DFT results

When Eu2Y2Se5 in Pbam is calculated with r2SCAN (remark: the magnetic order is undecided), the maximum magnetic moment on an individual atom is 6.86 μ_B, the saturation magnetic polarisation Js is 0.64 T, the spin polarization ratio at the Fermi energy (absolute value) is 84 % and the magnetic energy difference ΔE = E_other − EFM (lowest-energy other order) is 0.0 meV per magnetic atom. We ran r²SCAN+rVV10 on Mn3AlAs3 in Cm and found that its maximum magnetic moment on an individual atom is 4.08 μ_B, its saturation magnetic polarisation Js is 0.00 T, its spin polarization ratio at the Fermi energy (absolute value) is 0.00 % and its magnetic energy difference ΔE = E_other − EFM (lowest-energy other order) is -103 meV per magnetic atom. We ran r2SCAN on Ti2Mn3Co in P63/mmc and found that its maximum magnetic moment on an individual atom is 3.09 μ_B, its saturation magnetic polarisation Js is 1.04 T and its spin polarization ratio at the Fermi energy (absolute value) is 14 %. We ran r2SCAN on Y4MnN5 in Cmcm (remark: the magnetic order is undecided) and found that its maximum magnetic moment on an individual atom is 3.38 μ_B and its saturation magnetic polarisation Js is 0.00 T. When FeVS4 in I-4 is calculated with r2SCAN, the maximum magnetic moment on an individual atom is 3.44 μ_B, the saturation magnetic polarisation Js is 0.00 T and the magnetic energy difference ΔE = E_other − EFM (lowest-energy other order) is -90 meV per magnetic atom. When Ni2WO6 in P-3 is calculated with r²SCAN+U, the maximum magnetic moment on an individual atom is 1.71 μ_B, the saturation magnetic polarisation Js is 0.00 T and the magnetic energy difference ΔE = E_other − EFM (lowest-energy other order) is -7 meV per magnetic atom. We ran HSE06 on NiMo2O6 in Pbcn and found that its maximum magnetic moment on an individual atom is 1.69 μ_B and its saturation magnetic polarisation Js is 0.00 T. When Co2CuGe3 in P21 is calculated with r2SCAN, the maximum magnetic moment on an individual atom is 1.00 μ_B, the saturation magnetic polarisation Js is 0.00 T, the spin polarization ratio at the Fermi energy (absolute value) is 27 % and the magnetic energy difference ΔE = E_other − EFM (lowest-energy other order) is -23 meV per magnetic atom.